First-principles data

At the r2SCAN on HSE06 geometries level, a Zr–F defect pair (Zr_Hf–F_O) in HfO2 (hafnium oxide) (space group No. 29) (charge 0, spin 1/2, on the O site with 3 Hf at a mean 2.10 Å, about C1 symmetry, nucleus: O with 2 Hf at 2.01 to 2.09 Å and 1 Zr at 2.20 Å, 2.2 Å from the atom with the most spin) (remark: the electron may be partly the host's own; in a test radical the isotropic part was over 25% off the all-electron value) shows a Fermi contact hyperfine coupling a_iso of ¹⁷O of -9.29 MHz and an electron–nuclear dipolar coupling constant T for ¹⁷O (A∥ = A_iso + 2T) of -4.50 MHz.
According to r2SCAN+rVV10//rev-vdW-DF2, the reaction Al(CH3)(Cp)* → Al(CH3)* + (Cp)* on Al-terminated Ni2Al3(10-11) (remark: this method puts whole depositions too far uphill) has a ΔE of reaction with adsorbates at infinite separation of -0.94 eV.
At the ωB97M-V/SMD//B3LYP-D4 level, the SiH2(GeH3)-GeH3 + H2O2 reaction in water (Si–Ge bond oxidation, cluster model of SiGe) (1 extra explicit H2O, 1 M etchant, one-step oxidation) (remark: this method missed its lab check; the change with temperature is unreliable; ωB97M-V's barriers for Ge and SiGe are far above those from measured etch rates) shows an overall free-energy barrier ΔG‡ (80 °C, largest climb from the reactants or any earlier minimum) of 148.8 kJ mol⁻¹ and a base-10 logarithm of the per-bond Eyring rate in s⁻¹ at 80 °C and an etchant concentration of 1 mol L⁻¹ of -9.1.
At the HISS level, a substitutional Ge impurity at the La site (Ge_La) in hexagonal lanthanum oxide (M_tot = 1 μ_B at q = 0, M_tot = 0 μ_B at q = -1, metastable state at q = 0) (remark: one charge is never the lowest (negative U); such barriers missed their lab check, and real ones can be far lower) shows a classical electron-capture energy barrier from the crossing of the configuration-coordinate curves, initial charge 0 of 0.41 eV and a nonradiative electron capture barrier in the Marcus approximation, charge state 0 before capture of 0.40 eV.